Simulation summary

* ordered Mo0.5W0.5Pt5 [C2/m]: r2SCAN average distance between W and its 12 nearest neighbours 2.752 Å, average distance between Mo and its 12 nearest neighbours 2.755 Å
* Mo3WIr2Ni2 [Fmm2]: r2SCAN average distance between W and its 12 nearest neighbours 2.704 Å